Computed values

At the B3LYP level, rock-salt CaS [Fm-3m, no. 225] shows a calculated minimum vertical band gap of 4.801 eV. In experiments on it, the smallest direct gap is 5.34 eV (NaCl type, single crystal, 2 K, direct gap at X point).
According to PET-OMAD-S (machine-learned potential), KSrBr3 [P4/mbm] has a single-crystal elastic constant C44 of 6.31 GPa and a Poisson's ratio from the Hill-averaged bulk and shear moduli of 0.330.